r2SCAN+U gives CuCo2O4 (Imma) (at 600 K) a κL ∥ a (within one 100 nm grain) of 11 W/(m·K), a κL along b in a single 100 nm grain of 9.8 W/(m·K) and an intragrain lattice thermal conductivity along c for a grain size of 100 nm of 9.6 W/(m·K).
r2SCAN+U gives cobalt pyroborate (P-1) (at 300 K) a κL ∥ a (within one 100 nm grain) of 4.7 W/(m·K), a κL along b in a single 100 nm grain of 3.7 W/(m·K) and an intragrain lattice thermal conductivity along c for a grain size of 100 nm of 3.6 W/(m·K).
r2SCAN predicts that Al2CNOSc (R-3m) (at 300 K) has a κL ∥ a (within one 100 nm grain) of 18 W/(m·K), a κL along b in a single 100 nm grain of 18 W/(m·K) and an intragrain lattice thermal conductivity along c for a grain size of 100 nm of 8.2 W/(m·K).
r2SCAN gives open-framework silicon (Si24) (at 300 K) a κL ∥ a (within one 100 nm grain) of 33 W/(m·K), a κL along b in a single 100 nm grain of 12 W/(m·K) and an intragrain lattice thermal conductivity along c for a grain size of 100 nm of 18 W/(m·K).
r2SCAN predicts that CdClO3V (Pnma) (at 300 K) has a κL ∥ a (within one 100 nm grain) of 0.68 W/(m·K), a κL along b in a single 100 nm grain of 3.2 W/(m·K) and an intragrain lattice thermal conductivity along c for a grain size of 100 nm of 1.2 W/(m·K).
r2SCAN predicts that Na5Tm4Si4O16F (I-4) (at 300 K) has a κL ∥ a (within one 100 nm grain) of 1.5 W/(m·K), a κL along b in a single 100 nm grain of 1.5 W/(m·K) and an intragrain lattice thermal conductivity along c for a grain size of 100 nm of 2.0 W/(m·K).
r2SCAN gives α-gallium oxyhydroxide (Pnma) (at 300 K) a κL ∥ a (within one 100 nm grain) of 5.4 W/(m·K), a κL along b in a single 100 nm grain of 12 W/(m·K) and an intragrain lattice thermal conductivity along c for a grain size of 100 nm of 5.4 W/(m·K).
r2SCAN gives beta-BaMo2O9Te (at 300 K) a κL ∥ a (within one 100 nm grain) of 1.0 W/(m·K), a κL along b in a single 100 nm grain of 1.0 W/(m·K) and an intragrain lattice thermal conductivity along c for a grain size of 100 nm of 0.76 W/(m·K).